crystal  symmetry  functional  minimum optical phonon frequency ω_min at the Γ point (imaginary modes negative) [1/cm]
In2CuAu2Ni  P3m1  PET-OMat-S (machine-learned potential)  48.93